Simulation summary

rev-vdW-DF2 run on Cl/RuAl(110) (single adatom, bare surface) finished: shortest distance to an Al atom at the most stable adsorption site = 2.47 Å, adatom height at the lowest-energy site, relative to the outermost atom of the clean surface = 1.93 Å, Bader charge q in the most favorable site = -0.60 e, unsigned Hirshfeld spin moment of the adatom in its ground-state adsorption site = 0.00 Bohr magnetons
r2SCAN on r2SCAN+rVV10 geometries run on hydroxylated hexagonal La2O3(0001), with 10.0 OH per nm², Al atom (in C3H8AlO2; bonded to 2 O, and to 2 O of the surface) of the adsorbed product of the step O-AlMe(OiPr)* + H2O → O-Al(OH)(OiPr)* + CH4 (earlier: AlMe2(OiPr) monomer binds at O-H and loses Me as CH4), coverage 0.83 per nm² (remark: one of several forms of this termination; the surface is metastable, as it has a lower form; the product may have lower forms) finished: initial-state Bader charge of Al (no core hole) = 2.47 e
r2SCAN on HSE06 geometries run on rutile tin dioxide (space group P4₂/mnm), Ag_Sn, charge -1, spin 1, about D2h symmetry, nucleus: Ag with 6 O at 2.12 to 2.14 Å, part of the defect and with the most spin finished: spin-up minus spin-down electron count in the atom's Voronoi cell = 0.843 electrons
optB88-vdW//rev-vdW-DF2 run on CHCC* dissociation into CH* + C2* on ScSi(010) with a mixed Sc/Si termination (c < a < b) (remark: not checked against measurements) finished: ΔE_r (each adsorbed species calculated separately) = 0.27 eV
rev-vdW-DF2 run on bare Cu(100) substrate, ordered monolayer of the alkyne C8H6 (R-C≡CH → RCC* + ½ H2, R = phenyl), 4.51 molecules per square nanometre, with 2 in the computational cell (remark: not checked against measurements) finished: energy change per molecule on reaction of the gas with the uncoated surface (negative if energy is released) = -1.41 eV, monolayer formation energy per unit area from the uncoated surface and the gas (negative if favourable) = -6.4 eV/nm², work function of the surface without the monolayer = 4.81 eV
HSE06 on r2SCAN geometries run on amorphous indium gallium zinc oxide with an atomic ratio of In:Ga:Zn = 4:2:3, O atom (bonded to 2 In and 1 Zn; 3.75 Å from the defect) at an O vacancy with one H 3.4 Å away (charge -1; as H on metal; the missing O was bonded to 1 In, 1 Ga and 2 Zn; the metals nearest to the vacant site are In at 1.4 Å, In at 2.1 Å, In at 2.1 Å, Zn at 3.0 Å and Ga at 3.4 Å) (remark: such values missed their lab check; a learned potential made the glass; metals trap two of the electrons, and in HSE06 such forms are almost never as stable as charge +1) finished: ¹⁷O C_Q = 5.62 MHz
HSE06 on r2SCAN geometries (VASP) run on cadmium selenide (space group P6₃mc), Al solute atom at an Cd lattice site near the I2 SF on (0001), +1 charge state, referenced to the corresponding bulk site on the energetically favored side of the polar fault (remark: not checked against measurements; uncertain by about 0.01 eV from the potential step across the fault) finished: site energy at 0.4 Å from the fault center toward the cation face (cubic stacking) = 0.024 eV, E_site (cubic stacking, 3.1 Å from the fault midplane toward the anion face) = -0.005 eV
r2SCAN on HSE06 geometries run on 4H-silicon carbide, Be_Si-Mg_Si pair, 4H polytype, charge 0, spin 1, on the hexagonal site of Si and the hexagonal site of Si, about C1 symmetry, nucleus: Si with 4 C at 1.84 to 1.90 Å, 1.87 Å from the atom with the most spin (remark: may be spin-contaminated) finished: spin-up minus spin-down electron count in the atom's Voronoi cell = 0.002 electrons
r2SCAN+rVV10 run on AlMe2(OiPr) adsorbed on W(110), with half a layer of O in threefold hollows (2×1), coverage 0.88 per nm², reacted: split into AlC4H10O (on O and W) and CH3 (on W), 1 Al-C bond opened (remark: not checked against measurements; counts from the monomer, though the vapour can be largely dimers; other products may be lower) finished: E_ads for reactive adsorption from the gas phase (negative if exothermic) = -2.86 eV
DFT (r2SCAN) run on amorphous indium gallium zinc oxide with an atomic ratio of In:Ga:Zn = 1:1:2, Zn atom (neighbours O at 1.91, 1.98 and 2.05 Å; nearest metal In at 3.00 Å; 2.16 Å from the defect) at an O vacancy with one H 4.7 Å away (charge 0; as H on metal; the missing O was bonded to 1 In and 2 Zn; the metals nearest to the vacant site are In at 1.6 Å, Zn at 2.2 Å, Zn at 2.4 Å, Zn at 3.1 Å and Ga at 3.4 Å) (remark: a learned potential made the glass; it may ionize in a larger cell; this form is never the stable one in HSE06) finished: local s spin magnetization inside the PAW sphere = 0.020 electrons, p-electron spin moment of the atom within its PAW sphere = 0.020 electrons, n_d↑ − n_d↓ in the atom's PAW sphere = 0.011 electrons
HSE06 on r2SCAN geometries run on amorphous indium gallium zinc oxide with an atomic ratio of In:Ga:Zn = 1:3:2, O atom (bonded to 1 In, 1 Ga and 2 Zn; 2.88 Å from the defect) at interstitial H (charge +1; as a hydroxyl; nearest metals Ga at 2.3 Å, Ga at 2.4 Å, Zn at 2.5 Å, Zn at 2.9 Å and Ga at 3.1 Å) (remark: such values missed their lab check; a learned potential made the glass; includes a lasting rearrangement of the glass) finished: ¹⁷O C_Q = -1.53 MHz
HSE06 on r2SCAN geometries run on amorphous In-Ga-Zn oxide (In:Ga:Zn = 1:3:6), H atom (neighbours Zn at 1.66 Å (which has 3 O), Zn at 1.67 Å (3 O); nearest O at 2.82 and 2.94 Å) at an O vacancy holding two H (charge 0; as two H on metals; the missing O was bonded to 4 Zn; nearest metals Zn at 1.8 Å, Zn at 2.1 Å, Zn at 2.4 Å, Zn at 2.8 Å and Ga at 3.4 Å) (remark: such values missed their lab check, which had only other elements; a learned potential made the glass) finished: ²H NMR quadrupolar coupling parameter C_Q = 0.066 MHz, EFG tensor asymmetry = 0.46
DFT (r2SCAN) run on Ta2AlC (space group P63/mmc), Sc on Al's site finished: local magnetic moment on Sc = 0 Bohr magnetons, V_rel = 6.9 Å^3, nearest Sc–Ta separation = 2.91 Å, nearest Sc–Al separation = 3.05 Å
r2SCAN+rVV10 run on clean AlN(0001̄) 2x2, Al adatom model, neutral Y atom on Al's site, 1.00 nm² slab cell finished: mean length of the Y atom's bonds to the host (in an adatom's place) = 2.19 Å, mean Y–host bond distance with Y in the 2nd atomic layer = 2.24 Å, average bond length between Y and its host neighbors in the fourth atomic layer = 2.17 Å, d_avg of the Y–host bonds with Y in atomic layer 6 = 2.31 Å
optB88-vdW//rev-vdW-DF2 run on CH₂CCH₂ on Si-terminated IrSi(011) (cell axes b < a < c) pre-covered with 15.3 Si/nm², simulation cell of 1.57 nm² in the surface plane (remark: the same calculation in rev-vdW-DF2 missed its lab check on clean surfaces; the surface itself rearranges; the layer is metastable) finished: adsorption energy, with more negative values meaning stronger binding = -2.44 eV, shift in adsorption energy vs. the clean surface (positive if weaker) = -0.75 eV
hybrid DFT (HSE06) run on YAG (YAG), Ir_Al, substitutional site 16a, coordination number 6 with O ligands, mean bond length at the site 1.92 Å (remark: spin-orbit coupling matters here, and is left out; less sure for a partly filled d or f shell; a charge may not be stable; the carriers may be the host's own; the host's gap may be too narrow) finished: (0/1−) level relative to the valence band maximum = 5.82 eV, (0/1−) level's depth below the conduction band minimum = 0.46 eV, (1−/2−) level relative to the valence band maximum = 5.85 eV, (1−/2−) level's depth below the conduction band minimum = 0.44 eV
rev-vdW-DF2 run on cluster of 5 Zn atoms on the 2×1-reconstructed Si(100) surface with one H adsorbed on each dimer atom, lowest-lying isomer found, unreacted with the support (remark: the same calculation in r2SCAN+rVV10 missed its lab check; another search's cluster is lower in this method) finished: E_b/n relative to isolated adatoms (positive = attractive) = 0.14 eV, E_detach (one atom to an isolated adatom) = 0.37 eV, E_form per atom (vs. bulk metal) = 0.81 eV, E_b = (E_slab + n E_atom − E_cluster/slab)/n = 0.29 eV, binding energy relative to separate adsorbed clusters of 3 and 2 atoms (positive if bound) = 0.32 eV
optB88-vdW//rev-vdW-DF2 run on reaction RhCl(CO)2* → RhCl(CO)* + CO* on Si-terminated MnP-type RhSi(011) (axes b < a < c) precovered with 12.6 H per nm², simulation cell of 1.58 nm² in the surface plane (remark: the same calculation in rev-vdW-DF2 missed its lab check on clean surfaces' barriers; the layer rearranges into a higher form than its reference, and a lower one may exist; it may split as it lands; the barrier may be too high, as the path starts above the reactants' lowest state; the saddle has no imaginary mode on a rigid slab) finished: activation energy (E_a) relative to the adsorbed reactant state = 1.38 eV
RPBE//rev-vdW-DF2 run on the reaction Ni(acac)2(g) + 3 O2(g) → Ni(s) + 10 CO(g) + 7 H2(g), acac: acetylacetonate (remark: this method missed its lab check, putting depositions too far uphill) finished: electronic contribution to the reaction energy = 0.17 eV, Gibbs reaction energy at 200 °C, all gases at 1 bar each = -10.67 eV, Gibbs reaction energy at 300 °C, all gases at 1 bar each = -12.53 eV, Gibbs reaction energy at 400 °C, all gases at 1 bar each = -14.39 eV
hybrid DFT (HSE06) run on rhombohedral lanthanum aluminate, Zn_Al, minimum-energy configuration at every charge state (remark: rough, as the host's stress is far from linear; the supercell may bias an open shell's anisotropy; it may have changed its form; not checked against measurements) finished: (+1/0) charge transition level above the VBM at -1.5% hydrostatic volume change = 0.359 eV, defect level E(+1/0) − E_v, (001) biaxial strain of +2% = 0.363 eV
r2SCAN+rVV10//rev-vdW-DF2 run on reaction W((CH3)3CN)2(N(CH3)2)2(g) + 5/2 SiH3Cl(g) → WSi2(s) + 2 CH3C(CH2)CH3(g) + 2 CH3NCH2(g) + 1/2 SiCl2(g) + 2 H2(g) + 3/2 HCl(g) + 2 NH3(g) (remark: this method missed its lab check, putting depositions too far uphill) finished: electronic contribution to the reaction energy = 3.45 eV, Gibbs reaction energy at 200 °C, all gases at 1 bar each = -1.25 eV, Gibbs reaction energy at 300 °C, all gases at 1 bar each = -2.17 eV, Gibbs reaction energy at 400 °C, all gases at 1 bar each = -3.08 eV
PBEsol on HSE06 geometries run on rutile TiO2 (space group P42/mnm), Mg on Ti's site next to a vacancy of O, charge -1, spin 1/2, about C1 symmetry, nucleus: Ti with 6 O at 1.92 to 2.00 Å, 3.58 Å from the atom with the most spin, mean of 2 alike (remark: not checked against measurements) finished: quadrupole coupling constant eQV_zz/h for titanium-47 = -12.1 MHz
optB88-vdW//rev-vdW-DF2 run on an adlayer of NH on Al-terminated Ni2Al3(10-11), 1.21 nm² cell (remark: not checked against measurements; the surface itself rearranges; lies above a mixture of thinner and denser layers in rev-vdW-DF2) finished: mean formation energy per adsorbate at 11.6 per nm², against NH₃(g) and H₂(g) = -1.02 eV
RPBE//rev-vdW-DF2 run on NiCp(NO) adsorbed on Ni-terminated δ-Ni2Si(100) (axes b < a < c) precovered with 7.6 H per nm², 1.05 nm² cell (remark: the same calculation in rev-vdW-DF2 missed its lab check on clean surfaces; the layer rearranges into a higher form than its reference, and a lower one may exist; an adsorbate's ring lies on the surface, and has nearly left its metal) finished: shift in adsorption energy vs. the clean surface (positive if weaker) = 0.52 eV
G0W0@ωB97X-D3(BJ)//ωB97X-D3(BJ) run on gaseous Au(OH), name: hydroxogold (remark: not checked against measurements) finished: ionisation energy of occupied level 1, counted from the highest, degenerate levels grouped = 9.8 eV, ionisation energy of occupied level 2, counted from the highest, degenerate levels grouped = 10.1 eV, ionisation energy of occupied level 3, counted from the highest, degenerate levels grouped = 11.4 eV, ionisation energy of occupied level 4, counted from the highest, degenerate levels grouped = 11.6 eV, ionisation energy of occupied level 5, counted from the highest, degenerate levels grouped = 12.8 eV, ionisation energy of occupied level 6, counted from the highest, degenerate levels grouped = 13.1 eV
rev-vdW-DF2 run on Hf in place of one Si atom in the top plane of the Si-terminated ZrSi2(021) surface, axes c < a < b (remark: this method missed its lab check on pure metals) finished: energy to replace one silicon atom with hafnium using the elemental solids as reservoirs = 1.84 eV, segregation energy relative to the equivalent site 5.6 Å below the surface (negative if this site is favored) = 0.24 eV
r2SCAN molecular dynamics run on hydrogen-terminated Si₀.₅Ge₀.₅ (100)-(2×1) with singly capped dimer atoms, modified by adding 4.9 × 10¹⁴ cm⁻² of HF, recoil ejection of GeH2SiF3 from the surface, recoil: 4.507 eV to whole GeH₂SiF₃, direction: outward normal, surface attachment: 1 Ge-Si bond, depth of group's Ge below highest atom: 1.66 Å, cell: 1.22 nm², temperature: 0 K, one trajectory (remark: may be off, as the trajectory didn't conserve energy well) finished: force pulling the GeH₂SiF₃ fragment back toward the surface at 22.3 fs = 1.69 eV/Å, force pulling the GeH₂SiF₃ fragment back toward the surface at 47.8 fs = 1.81 eV/Å, force pulling the GeH₂SiF₃ fragment back toward the surface at 76.3 fs = 1.80 eV/Å, force pulling the GeH₂SiF₃ fragment back toward the surface at 110.8 fs = 1.60 eV/Å, force pulling the GeH₂SiF₃ fragment back toward the surface at 161.8 fs = 1.38 eV/Å, force pulling the GeH₂SiF₃ fragment back toward the surface at 404.8 fs = 0.11 eV/Å
rev-vdW-DF2 run on SiH₃N(CH₃)₂ adsorbed on the Si-terminated NbSi₂(101̄2) surface pre-covered by 5.2 I nm⁻², simulation cell of 1.53 nm² in the surface plane (remark: an adsorbed state may be short-lived) finished: Bader charge on the adsorbate (net) = -0.11 e, ΔΦ_ads = -0.40 eV, maximum harmonic vibrational wavenumber of the adsorbate = 3089 cm⁻¹
DFT (r2SCAN) run on ScAl (space group Pm3̄m), cadmium diffusing by the vacancy mechanism, substitutional on the Al site, paired with V_Al finished: Bader atomic charge of cadmium in the transition-state configuration = -1.30 e, transition-state cadmium magnetic moment = 0 Bohr magnetons, relaxation volume at the saddle point = 14.5 Å^3, closest Cd-Sc contact in the saddle-point configuration = 2.93 Å, closest Cd-Al contact in the saddle-point configuration = 3.19 Å
PW6B95-D3(BJ)//ωB97X-D3(BJ) run on the gas-phase ligand exchange ZnH(C2H5) + SiH4 → ZnH2 + SiH3CH2CH3 (remark: not checked against measurements) finished: enthalpy change of the reaction at 298 K = -19.5 kJ/mol
RPBE//rev-vdW-DF2 run on HCOOH* → COOH* + H* step on the (101̄5) facet of Ru precovered with 2.2 TMM per nm², 1.35 nm² cell, tmm: trimethylenemethane (remark: the layer has a lower arrangement that the search missed; the barrier may be too high, as the path starts above the reactants' lowest state; counts from the reactant's rearranged layer; the top may be too high, as its layer is in a higher form than the reactant's; the search may have missed a lower arrangement of the layer; any barrier to entering the layer is left out) finished: E_TS − E(gas-phase reactant) = 0.10 eV
ωB97X-D3(BJ) run on vapor-phase conversion of ReF₆ and AlCl₃ into ReClF₅ and AlCl₂F by exchange of ligands finished: transition-state entropy at 298 K and 1 bar (relative to the separated reactants, doublet path, step 2 of 2) = -177.1 J/(mol K), zero-point contribution to the transition-state enthalpy (relative to the separated reactants, doublet path, step 2 of 2) = 7.4 kJ/mol